Calculations on tetragonal Mn2CoPt in P4/mmm with rev-vdW-DF2+SOC yield a net magnetic moment μ of 0.7 μB per atom.
Calculations on gamma-Ni2SiO4 (+0.8% (110) biaxial strain) with DFT-HSE06 yield a net magnetic moment μ of 0.6 μB per atom.